Q: What does hybrid DFT (HSE06) give for the O-O pair (O_C–O_C) in 4H-carborundum (4H polytype, charge -1, spin 1/2, on the hexagonal site of C and the hexagonal site of C, about C1 symmetry, nucleus: O with 3 Si at 1.74 to 1.93 Å, part of the defect, 3.97 Å from the atom with the most spin)?
A: The isotropic ¹⁷O hyperfine coupling a is -14.0 MHz, the axial ¹⁷O hyperfine coupling b (A∥ = a + 2b) is -0.49 MHz, the quadrupole coupling eQVzz/h of ¹⁷O is 6.90 MHz, the field-gradient asymmetry η is 0.33, the net spin on the atom (in its Voronoi cell) is 0.005 electrons and the net s spin on the atom (in its PAW sphere) is 0.001 electrons.

Task: estimate the r2SCAN+rVV10 result for atomic Cl on mono-H-terminated Si(110) (coverage 0.80 per nm²) (remark: a bond of the surface opens).
Answer: shortest bond from adsorbate Cl to surface Si 2.09 Å

Task: estimate the LAK on r2SCAN geometries result for an O atom (bonded to 1 In, 1 Ga and 1 Zn; 3.88 Å from the defect) at an O vacancy holding one H (charge +1; as H on metal; the missing O was bonded to 1 In, 1 Ga and 1 Zn; nearest metals Zn at 1.8 Å, In at 2.0 Å, Ga at 2.8 Å, Zn at 3.0 Å and Zn at 3.3 Å) in low-density amorphous structure of InGaZnO4 at 5.24 grams per cubic centimetre (remark: such values missed their lab check; a learned potential made the glass; the structure isn't a minimum in HSE06).
Answer: quadrupole coupling C_Q of ¹⁷O 4.45 MHz

Q: What does rev-vdW-DF2 on r2SCAN+rVV10 geometries give for the reaction Si-O + NH3 → Si-NH2 + H-O of one molecule with one Si-O bond in amorphous-phase Al2SiO5 (at one 1.61 Å bond picked for a low transition state, with the attacked Si bonded to 4 O, and the leaving O to 1 Si and 1 Al at an angle of 122° to the bond) (remark: barely checked against measurements; a learned potential made the glass; other bonds change too; probably about 0.2 eV too low, to judge by coupled cluster on molecules; the search is unsure in glasses with a metal; the attacked bond doesn't fully break)?
A: The transition-state energy (relative to the free gas and the empty glass) is 0.79 eV.

Task: estimate the hybrid DFT (HSE06) result for Si on C's site near the interface of SiO2 on 4H-SiC(1-100) (0.2 Å into the amorphous SiO2 from interface 1, at a site bonded to 1 O + 3 Si) (remark: one site in one model; one charge is only metastable; includes a wider rearrangement of the stack; this method missed its lab check; includes rebonding).
Answer: vertical level above valence band of 4H-SiC (charge +2 to +1) 0.70 eV, relaxation energy after the vertical transition (charge +2 to +1) 0.92 eV and mass-weighted displacement ΔQ between the charge states (+2/+1) 10.5 amu^½ Å

Task: estimate the r2SCAN+rVV10 result for an unsupported 12-cation-layer (001) slab cleaved from ferroelectric o-ZrO2 (Pca21) (polar axis c, with 2 H2O taken up on each face and 1 × (H⁺ taken off on the positive face and H⁺ added on the negative face) per 27 Å² cell) (remark: not checked against measurements).
Answer: change from the bulk in the spacing between cation layers 7 and 8 (counted from the polarization's positive face) -0.1 %, change from the bulk in the spacing between cation layers 8 and 9 (counted from the polarization's positive face) -0.1 %, change from the bulk in the spacing between cation layers 9 and 10 (counted from the polarization's positive face) -0.1 %, change from the bulk in the spacing between cation layers 10 and 11 (counted from the polarization's positive face) 0.2 % and change from the bulk in the spacing between cation layers 11 and 12 (counted from the polarization's positive face) -0.6 %

Task: estimate the r2SCAN+rVV10//rev-vdW-DF2 result for the reaction 1/2 [RhCl(CO)2]2(g) → Rh(s) + 1/2 Cl2(g) + 2 CO(g) (remark: this method missed its lab check, putting depositions too far uphill).
Answer: electronic reaction energy 2.71 eV, reaction free energy with each gas at 1 bar (200 °C) 1.27 eV, reaction free energy with each gas at 1 bar (300 °C) 0.99 eV and reaction free energy with each gas at 1 bar (400 °C) 0.72 eV

Task: estimate the optB88-vdW//rev-vdW-DF2 result for the reaction OH* → H* + O* on Si-terminated tetragonal MoSi2(112) precovered with 14.5 O per nm² (1.24 nm² cell) (remark: the same calculation in rev-vdW-DF2 missed its lab check on clean surfaces' barriers; the surface itself rearranges; the layer has a lower arrangement that the search missed; counts from the reactant's rearranged layer; the top may be too high, as its layer is in a higher form than the reactant's; may include a further rebuilding of the surface).
Answer: reverse activation barrier from the separately adsorbed products 1.76 eV

Q: What does DFT (r2SCAN) give for an O atom (bonded to 2 In and 1 Ga; 3.29 Å from the defect) at an O vacancy (charge +2; the missing O was bonded to 1 In, 1 Ga and 2 Zn; nearest metals Zn at 2.4 Å, Zn at 2.4 Å, Ga at 2.6 Å, Zn at 3.3 Å and Ga at 3.4 Å) in a-InGaZnO (In:Ga:Zn = 1:1:2) (remark: not checked against measurements; a learned potential made the glass; includes a lasting rearrangement of the glass; without the cell's charged background, about 0.2 eV higher per unit of positive charge; with the core hole its sign may differ)?
A: The initial-state O 1s binding-energy shift (relative to its element's mean in the defect-free film) is 0.12 eV and the initial-state O 1s binding-energy shift (relative to the same atom without the defect) is 0.02 eV.

Task: estimate the PBEsol ΔSCF on r2SCAN geometries result for an interstitial H atom in h-boron nitride [P63/mmc] (at the measured lattice, charge +1, atom: B with 3 N at 1.42 to 1.53 Å, 2.0 Å from the defect) (remark: such values missed their lab check, which had only other elements).
Answer: core-level B 1s binding-energy shift (relative to the perfect crystal) 1.63 eV

Q: What does rev-vdW-DF2//r2SCAN+rVV10 give for the reaction O-H* + ZrCl4 → O-ZrCl3* + HCl (first ligand exchange) on α-cristobalite SiO2(101) with 4.9 single silanols per nm² (1.63 nm² cell) (remark: r2SCAN+rVV10 missed its lab check on barriers; a lower path may exist; the saddle may be that of another motion)?
A: The activation barrier (from the adsorbed state) is 0.58 eV, the transition-state energy (relative to the separated reactants) is -0.36 eV, the reverse barrier (from an intermediate) is 0.29 eV and the overall barrier (largest rise from any state to a later one, desorption included) is 0.65 eV.

Q: What does BEEF-vdW on rev-vdW-DF2 geometries give for an ordered monolayer of the thiol C11H24S (R-SH → RS* + ½ H2, R = undecyl) on clean Ag(111) (5.56 molecules per nm², 2 per cell) (remark: not checked against measurements)?
A: The work function of the uncoated surface is 4.65 eV.

Task: estimate the detailed balance with unit sticking on RPBE//rev-vdW-DF2 result for H2O on the (111) surface of molybdenum (remark: the same calculation in rev-vdW-DF2 missed its lab check on binding energies).
Answer: log10 of the desorption rate constant in s⁻¹ (200 °C) 11.2, log10 of the desorption rate constant in s⁻¹ (300 °C) 11.8 and log10 of the desorption rate constant in s⁻¹ (400 °C) 12.2

Task: estimate the optB88-vdW//rev-vdW-DF2 result for CH3CH* → CH3* + CH* on Al-terminated Al3Ta(110) (remark: not checked against measurements).
Answer: reaction energy (each species adsorbed separately) 0.17 eV

Q: What does r2SCAN + Boltzmann transport give for H/IrAl(110), CsCl-type substrate, H coverage of 7.9 atoms/nm² after random deposition and anneal (mean of 2 samples, 101 Å² surface cell) (remark: this method missed its lab check on pure metals; a wider cell would probably scatter more)?
A: The diffuseness 1 - p of electron scattering (share of drift momentum lost, 0 if specular) is 0.423, the added resistivity times thickness per surface of a thick film (averaged over current directions) is 18.39 μΩ cm nm, the added resistivity times thickness per surface of a thick film (current along [001]) is 12.65 μΩ cm nm and the added resistivity times thickness per surface of a thick film (current along [1-10]) is 23.95 μΩ cm nm.

Q: What does ωB97M-V//ωB97X-D3(BJ) give for the OH⁻ + SnO fragmentation channel in DEA to gaseous SnO(OH) (remark: not checked against measurements)?
A: The thermochemical threshold energy at 0 K is 0.31 eV.

Task: estimate the ωB97M-V//PBE0-D3(BJ) result for the gas-phase reaction B(NH2)3 → B(NH2)2 + NH2 (remark: not checked against measurements).
Answer: bond dissociation enthalpy at 298 K 527.4 kJ/mol, Gibbs energy of reaction at 298 K and 1 bar 484 kJ/mol, Gibbs energy of reaction at 500 K and 1 bar 452 kJ/mol and Gibbs energy of reaction at 700 K and 1 bar 420 kJ/mol

Task: estimate the RPBE ΔSCF on r2SCAN+rVV10 geometries result for a C atom (bonded to 3 H and N; one of 2 alike) of intact adsorbed SiMe3(NMe2) on bare NiSi(010), in the setting Pnma, whose b is the shortest axis (coverage 0.89 per nm²) (remark: not checked against measurements; the thin slab distorts; the surface is metastable, as it has a lower form).
Answer: core-level C 1s binding-energy shift (relative to C bonded to 3 H and N in gaseous SiMe3(NMe2), after adding the adsorbate-free surface's work function) -0.65 eV

Q: What does a collision-limit estimate on PBE0-D3(BJ) give for the gas-phase reaction MoCl4 → MoCl3 + Cl (remark: not checked against measurements)?
A: The log10 of an upper bound on the high-pressure rate constant in s⁻¹ (200 °C) is -19.7, the log10 of an upper bound on the high-pressure rate constant in s⁻¹ (300 °C) is -13.3 and the log10 of an upper bound on the high-pressure rate constant in s⁻¹ (400 °C) is -8.8.

Task: estimate the r2SCAN with semicore states result for a Zn atom (bonded to 5 O at 1.96 to 2.40 Å) in amorphous In-Ga-Zn oxide (In:Ga:Zn = 5:1:6) (defect-free, quenched sample 1) (remark: such values missed their lab check; a learned potential made the glass).
Answer: quadrupole coupling C_Q of ⁶⁷Zn -17.5 MHz

Q: What does RPBE//rev-vdW-DF2 give for the bond scission of adsorbed COOH that gives CO2* and H* on ruthenium (10-11)?
A: The activation barrier from the adsorbed reactant is 0.79 eV.

Q: What does LC-ωPBE-D3(BJ)/SMD//B3LYP-D4 with no outer waters and a literature proton hydration energy give for the aqueous equilibrium HSO3⁻ ⇌ SO3²⁻ + H⁺ (ligand, in any protonation state: sulfite) (remark: the same calculation in ωB97M-V/SMD missed its lab check; the method's mean absolute error on like measurements is 3.8 log units)?
A: The pKa at 25 °C is 16.6.

Q: What does LAK on r2SCAN geometries give for SnO2 (P42/mnm) at a substitutional Ce doping level of 5.7×10²⁰/cm³ (2.08% of Sn positions) (periodic array of neutral dopants, at the undoped r2SCAN lattice, no spin-orbit coupling) (remark: not checked against measurements)?
A: The number of free carriers per dopant in the host's bands is 0.00.

Q: What does rev-vdW-DF2//r2SCAN+rVV10 give for the reaction N-H* + MgCp2 → N-Mg(C5H5)* + CpH (first ligand exchange) on β-Si3N4(0001) with mixed NH2 (6.0 per nm²) and NH (6.0 per nm²) termination (1.50 nm² cell) (remark: not checked against measurements)?
A: The adsorption energy before reaction (negative if bound) is -0.61 eV, the reaction energy (from the separated reactants to the separated products) is 0.12 eV, the reaction energy (from the separated reactants to the separated products, at the best site found) is -0.27 eV and the reaction energy (from the separated reactants to the adsorbed products, before desorption) is 0.41 eV.